{"formula": "zincblende GaAs", "sg": "F-43m", "case": "substitutional B on the Ga site next to substitutional Te on the As site, charge +1, atom: As with 1 B at 2.15 Å and 3 Ga at 2.49 to 2.50 Å, 2.1 Å from the defect", "xc": "PBEsol ΔSCF on r2SCAN geometries", "remark": "such values missed their lab check; one k-point can split like atoms by about 0.3 eV", "core-level As 3d binding-energy shift (relative to the perfect crystal) [eV]": 0.45}
{"formula": "non-crystalline SiO2 carrying 4.1 fluorine atoms per nm² of surface", "case": "intact adsorbed Hf(NEt2)4, surface coverage 0.69 nm⁻²", "xc": "r2SCAN on r2SCAN+rVV10 geometries", "remark": "one small patch, and a learned potential made the glass; the surface is metastable, as it has a lower form", "shift of the vacuum level by the adsorbate (relative to the adsorbate-free surface) [eV]": -1.03}
{"formula": "CHCCHCH(O)CC adsorbate on Rh(100)", "xc": "r2SCAN+rVV10//rev-vdW-DF2", "remark": "the same calculation in rev-vdW-DF2 missed its lab check", "formation energy (against CH4(g), H2O(g) and H2(g)) [eV]": 7.05}
{"formula": "interstitial O defect in the near-interface region of an amorphous Al2O3/bixbyite In2O3(001) stack", "case": "2.7 Å into the amorphous Al2O3 layer from interface #2, charge-+2 geometry bonded to 1 Al + 1 In + 1 O, charge--2 geometry bonded to 2 Al + 2 In", "xc": "HSE", "remark": "one site in one model; a metastable level; its depth differs with its charge; this method missed its lab check; includes rebonding", "vertical level above valence band of bixbyite In2O3 (charge +1 to 0) [eV]": 3.36, "relaxation energy after the vertical transition (charge +1 to 0) [eV]": 2.36, "mass-weighted displacement ΔQ between the charge states (+1/0) [amu^½ Å]": 14.6}
{"formula": "wurtzite AlN", "case": "substitutional Hf on the Al site next to substitutional S on the N site, charge 0, spin 1, about C3v symmetry, nucleus: Al with 4 N at 1.84 to 1.91 Å, 3.2 Å from the atom with the most spin, mean of 6 alike", "xc": "HSE", "remark": "the isotropic part lacks core polarization", "isotropic ²⁷Al hyperfine coupling a [MHz]": 2.40, "axial ²⁷Al hyperfine coupling b (A∥ = a + 2b) [MHz]": -0.62}
{"formula": "ordered In0.25Al0.75As", "sg": "P-43m", "case": "Cu in an interstitial position, alloy with ordered site occupancies", "xc": "r2SCAN with HSE06 band edges", "remark": "a lower state may be missing; a charge may not be stable", "zero phonon line (hole capture at charge 0) [eV]": 1.96, "relaxation energy (hole capture at charge 0) [eV]": 0.46, "emission width at 300 K (hole capture at charge 0) [eV]": 0.37}
{"formula": "the fifth intermediate in the aqueous cleavage of the Si-N bond of Si(NH2)2(OH)-NH2 (a cluster model of silicon nitride) by F⁻", "case": "3 further explicit waters, etchant at 1 mol/L, associative path; at this point: adduct", "xc": "B3LYP-D4/C-PCM", "Si-N distance (bond to the leaving group) [Å]": 2.145, "Si-F distance (new bond) [Å]": 1.731, "angle between the new bond and the bond to the leaving group [degrees]": 173}
{"formula": "4H-SiC", "case": "substitutional Ge on the Si site next to substitutional S on the C site, on the hexagonal C and hexagonal Si sites, net moment 0 μB at charge +2 and 1 μB at charge +1", "xc": "DD-r2SCAN", "remark": "the pair isn't bound at some charges; such values missed their lab check", "vertical photoionization energy (electron release from charge +1) [eV]": 1.56, "vertical emission energy if radiative (hole capture at charge +1) [eV]": 1.95}
{"formula": "Ge(100)-(2×1), with one SH and one H on each dimer, and every SH on the same side of the row", "case": "etch step (*Ge)2(*GeH)Ge(SH) + HF(g) + H2O(g) → (*Ge)2GeF(SH) + *GeH2 + H2O(g) (HF breaking the Ge-Ge dimer bond, with H2O as the proton's relay), at a site where one Ge atom starts bonded to S at 2.26, Ge at 2.45, Ge at 2.46, Ge at 2.50 Å, 1.28 nm² cell", "xc": "HSE06-D3(BJ)//r2SCAN+rVV10", "remark": "not checked against measurements", "co-adsorption energy of both molecules before reaction (negative if bound) [eV]": -1.05, "reaction energy (from the separated reactants to the separated products) [eV]": -0.21, "reaction energy (from the separated reactants to the adsorbed products, before desorption) [eV]": -0.52, "desorption energy of the gaseous product [eV]": 0.31}
{"formula": "sinoite (Si2N2O)", "case": "substitutional P on the Si site next to substitutional P on the Si site, lowest-energy configuration for each charge state", "xc": "r²SCAN", "remark": "the pair may not be bound; not checked against measurements", "lowest principal value of the elastic dipole (positive if it expands the crystal) (charge +2, Fermi level at the valence band top) [eV]": -16.6, "middle principal value of the elastic dipole (positive if it expands the crystal) (charge +2, Fermi level at the valence band top) [eV]": -14.3, "highest principal value of the elastic dipole (positive if it expands the crystal) (charge +2, Fermi level at the valence band top) [eV]": -11.1}
{"formula": "amorphous InGaO_x (In/Ga = 1/5)", "case": "In atom (bonded to 5 O; 2.59 Å from the defect) at an O vacancy holding one H (charge +1; as H on metal; the missing O was bonded to 1 In and 2 Ga; nearest metals Ga at 1.7 Å, Ga at 1.8 Å, In at 2.6 Å, Ga at 3.3 Å and In at 3.7 Å)", "xc": "HSE06 on r2SCAN geometries", "remark": "such values missed their lab check, which had only other elements; a learned potential made the glass", "quadrupole coupling C_Q of ¹¹⁵In [MHz]": -283}
{"formula": "Nb", "sg": "Im-3m", "case": "substitutional Ta (Nb site) at the mixed-character 1/2⟨111⟩ dislocation with 71° between line and Burgers vector, Burgers vector b = 1/2⟨111⟩, ξ = ⟨111⟩, glide on (110), linear defect density of 1 per 8.5 Å", "xc": "r2SCAN on PBEsol geometries", "remark": "this method missed its lab check in other metals; only the best place tried, as it's hardly bound or is repelled", "binding energy to the dislocation (positive if they attract) [eV]": -0.01}